Se5S [P2/c], temperature: 600, bands: hse06, carriers: holes, doping: 19 by perturbation theory (r²SCAN) -> electronic dielectric constant supplied to AMSET 6.9
WTe2 [P63/mmc], temperature: 600, bands: hse06, carriers: holes, doping: 19 by perturbation theory (r²SCAN) -> electronic dielectric constant supplied to AMSET 14.4
monoclinic ZnAs2, temperature: 900, bands: hse06, carriers: electrons, doping: 19 by perturbation theory (r²SCAN) -> electronic dielectric constant supplied to AMSET 11.5
Ba3Bi4 [P213], temperature: 300, bands: hse06, carriers: holes, doping: 19 by perturbation theory (r²SCAN) -> electronic dielectric constant supplied to AMSET 14.0
TlBiS4 [Pcca], temperature: 900, bands: hse06, carriers: electrons, doping: 19 by perturbation theory (r²SCAN) -> electronic dielectric constant supplied to AMSET 10.9
Cu2CdGeSe2S2 [C2] by perturbation theory (r²SCAN) -> electronic dielectric constant supplied to AMSET 9.7
PdSeS [P212121], temperature: 900, bands: hse06, carriers: electrons, doping: 19 by perturbation theory (r²SCAN) -> electronic dielectric constant supplied to AMSET 13.3
Cu2WTe4 [I-42m], temperature: 600, bands: hse06, carriers: holes, doping: 19 by perturbation theory (r²SCAN) -> electronic dielectric constant supplied to AMSET 9.3